Calculated properties

1. alpha-quartz SiO$_2$, Vac$_{\mathrm{O}}$–S$_{\mathrm{O}}$ center, charge 0, atom: S with 2 Si at 2.09 to 2.10 Å, part of the defect: r2SCAN ΔSCF (remark: such values missed their lab check, which had only other elements) core-level S 2p binding-energy shift (relative to S on O's site at charge 0) -0.14 eV, initial-state part of the S 2p shift (relative to S on O's site at charge 0) 0.02 eV, final-state (screening) part of the S 2p shift (relative to S on O's site at charge 0) -0.16 eV